DFT results

- amorphous SiO2 dried to 1.4 free OH per nm², with strained Si atoms exposed, reaction Ru(tmm)(CO)3 → Ru(tmm)(CO)2* + CO (Ru(tmm)(CO)3 = tricarbonyl(trimethylenemethane)ruthenium) at a full inhibitor layer of aniline (bound by aniline → C6H6N* + H*; 1.4 per nm²), less one molecule per cell,, 1.45 nm² supercell, gas pressure 10 Pa: transition-state theory on ωB97M-V//r2SCAN+rVV10 (remark: not checked against measurements; an unconfirmed saddle; one patch of a glass that a learned potential made; the slab has a lower form; with estimated vibrations) log10 of the net rate per site in s⁻¹ at 150 °C, ignoring competing reactions -14.3, log10 of the net rate per site in s⁻¹ at 250 °C, ignoring competing reactions -11.8, log10 of the net rate per site in s⁻¹ at 350 °C, ignoring competing reactions -10.1